A neutral Zr vacancy in Hf3ZrC4 (space group Pm-3m) (32-atom cell, from the pure elements) was studied in mBEEF (remark: doubtful: it includes the strain energy of another functional's geometry), where its formation enthalpy equals 9.24 eV. Hf_Ta⁰ in TaHfS2Te2 (space group P3m1) (24-atom cell, chemical potentials of the pure elements) was studied in N12 (remark: doubtful: it includes the strain energy of another functional's geometry), where its formation enthalpy equals -1.66 eV. A neutral C vacancy (site 2 of 2) in Si7C3 (space group I-4m2) (50-atom cell, C-rich) was studied in PBEsol, where its formation enthalpy equals 3.39 eV. Va_Zr⁰ (site 1 of 2) in InZr3 (space group I4/mmm) (36-atom supercell, Zr-rich conditions) was studied in BEEF-vdW (remark: doubtful: it includes the strain energy of another functional's geometry), where its formation enthalpy equals 2.14 eV. Within WC, Te_i⁰ in CdGeTeO6 (space group P312) (27-atom cell, chemical potentials of the pure elements) (remark: doubtful: it includes the strain energy of another functional's geometry) is found to have a formation enthalpy of 4.44 eV. Within r²SCAN-L, C_Si⁰ (next to 3 C) in Si3C (space group P-3m1) (32-atom supercell, Si-rich conditions) is found to have a formation enthalpy of 3.40 eV. Sc_Bi⁰ in Bi3Ga3Sc10 (space group P-62m) (32-atom cell, chemical potentials of the pure elements) was studied in HSE06 (remark: doubtful: it includes the strain energy of another functional's geometry), where its formation enthalpy equals 3.25 eV. Within N12, a neutral P vacancy (site 4 of 5) in TaNb3P4 (space group P1) (32-atom cell, from the pure elements) (remark: doubtful: it includes the strain energy of another functional's geometry) is found to have a formation enthalpy of 4.88 eV. Within PBEsol+D3(BJ), a neutral S vacancy (site 2 of 3) in Ga7AlSe5S3 (space group P3m1) (48-atom cell, from the pure elements) (remark: doubtful: it includes the strain energy of another functional's geometry) is found to have a formation enthalpy of 3.54 eV. Va_Ag⁰ in AgCs3F4 (space group Immm) (32-atom cell, chemical potentials of the pure elements) was studied in PBEsol, where its formation enthalpy equals 0.16 eV. Within PBEsol, a neutral K interstitial in KTlAu2Te2 (space group P-3m1) (24-atom cell, from the pure elements) is found to have a formation enthalpy of 0.23 eV. Within SOGGA, Va_Co⁰ in Ni2Pt2Co (space group R3m) (35-atom cell, chemical potentials of the pure elements) (remark: doubtful: it includes the strain energy of another functional's geometry) is found to have a formation enthalpy of 1.87 eV.